Calculated properties

crystal  space group  functional  remark  ΔE_f [eV/atom]
CuIn  No. 194  RPA@r²SCAN  -  0.0
GaSi₂Y₂  No. 127  LDA  -  -0.8
Br₆CdKSb  No. 149  PBEsol  -  -1.1
IrNaS₂  No. 166  r2SCAN  -  -0.9
AgMg₃Ru₂  No. 123  HSE06  -  0.0
RbHgBiCl6  P312  PBEsol  -  -1.2
TaNbW2  Fm-3m  rSCAN  -  -0.1
Fr2MnI4Cl2  I4/mmm  PBEsol  -  -1.2
Ca3PbSe4  Pmmm  HSE06  -  -1.8
Al₄Pd₃Ru  No. 229  RPA@r²SCAN  -  -0.9
CIn₂N₂O₂  No. 194  SevenNet-l3i5 (machine-learned potential)  -  -0.7
AlInSi₂Sr₂Zn₄  No. 5  PBEsol  -  -0.3
InAlPBi  P2221  LAK  doubtful: it includes the strain energy of another functional's geometry  -0.2
Li₄Ta₅W  No. 65  PBEsol  -  0.4
Ba₂BrCIN₂  No. 8  SCAN  doubtful: it includes the strain energy of another functional's geometry  -1.6
Mo8Pd  I4/mmm  HSE06  -  0.1
MgNbPt₂  No. 123  PBEsol  -  -0.8
AsGe₂Pb₂Sb₃Sr₂  No. 8  MACE-MPA-0 (machine-learned potential)  -  -0.3
AgLuZn  No. 189  HSE06  -  -0.3
Co₂LaLuSi₂  No. 74  PET-OMat-S (machine-learned potential)  doubtful: it relaxed to a cell whose proportions differ from the given one's by over 8%  -0.7
CdF₆RbY  No. 149  PET-MAD-S 1.6 (machine-learned potential)  -  -3.4
HfSc₉Zr₂  No. 71  PBEsol  -  0.0
Hf₃MoSi₂  No. 65  r2SCAN  -  -0.5
CaCdSi  P4/nmm  r²SCAN+D3(BJ)  -  -0.4
H₆HfTe₃Ti₂  No. 8  r2SCAN  -  -0.5
BClS  No. 11  rVV10  -  -0.7
PbSe₂Zn  No. 160  rVV10  -  -0.5
Pb2GeSe2Te  P3m1  HSE06  -  -0.4
BaRu  P63/mmc  LDA  -  0.5
Cd₂MgS₂Se₂Zn  No. 6  r2SCAN  -  -1.0
BeCu2GeTe4  I-4  r2SCAN  -  -0.2
BaCl₄F₂Si  No. 139  MS-PBEl  -  -2.1